DFT results

formula	space group	theory	bulk modulus B [GPa]
CsScTe2	R-3m	r²SCAN+rVV10	34